Computed values

Formula; Symmetry; System; measured; Functional; Remark; Result
AgCd2GaS4; Pmn21; -4.5% biaxial strain in the (001) plane; unstrained AgCd2GaS4 (orthorhombic, Pmn21): optical gap 2.15 eV (300 K); HSE06; -; calculated band gap 2.08 eV
ordered Mg0.5Zn0.5In; R-3m; in the AgZnIn2 lattice; -; v2-sregTM; doubtful; mean Fermi velocity 11.73 10⁵ m/s
ordered Hf0.75Zr0.25PdGe; Pm; (001)-plane biaxial strain: +0.5%; -; HSE06; -; "energy relative to the unstrained cell 0.784 meV/atom; mean in-plane stress, positive in tension 1.468 GPa"
Hf3BN2; Immm; -; -; SOGGA; -; volume 12.0 Å³/atom
ordered HfMo0.5W0.5O5; Pm; -; -; r²SCAN; doubtful; hole mass (harmonic mean over directions) 2.792 m_e
In5GaP2As4; P4mm; -; -; HSE06; -; calculated band gap 0.00 eV
Hf2ZnAl; P4/mmm; -; -; PBEsol; -; formation energy -0.28 eV/atom
Sc5Sb4O; Immm; -; -; MACE-MPA-0 (machine-learned potential); -; formation energy -1.12 eV/atom
SrSnS2; R-3m; -; -; HSE06; -; "calculated smallest direct gap 1.850 eV; hole mass (harmonic mean over directions) 0.340 m_e"
Mg4PdHg2; R-3m; -; -; WC; -; density of states within about 0.2 eV of the Fermi level 0.307 states/eV per atom
Hg2SiSe4; I-42m; -; -; MACE-MPA-0 (machine-learned potential); -; "elastic constant C44 17.31 GPa; Poisson's ratio (Hill average) 0.362; longitudinal speed of sound in a polycrystal 2.483 km/s; transverse speed of sound in a polycrystal 1.156 km/s; elastic Debye temperature 125.5 K"
ZnLa2MnO6; R-3; -; -; PBEsol; -; formation energy -2.70 eV/atom
ordered Sr0.5Ca0.5PbSe2; Imma; -; -; MACE-MPA-0 (machine-learned potential); without LO-TO splitting; highest zone-center phonon frequency 169 cm-1
CrI3; Pm-3m; -; CrI3 (P3112): density 5.36 g/cm³ (X-ray); PBEsol; -; "density 5.838 g/cm³; mean distance to the nearest neighbour 3.517 Å; lattice constant a 4.974 Å; mean distance from the I site to its 12 nearest neighbours 3.517 Å"
Sr2Ti2SnO8; C2/m; -; -; SevenNet-0 (machine-learned potential); -; volume 14.3 Å³/atom
Ti3WCu3; R3m; -; -; SevenNet-0 (machine-learned potential); doubtful: it relaxed to a cell whose proportions differ from the given one's by over 8%; "elastic constant C44 25.34 GPa; Poisson's ratio (Hill average) 0.415; longitudinal speed of sound in a polycrystal 4.551 km/s; transverse speed of sound in a polycrystal 1.730 km/s; elastic Debye temperature 237.5 K"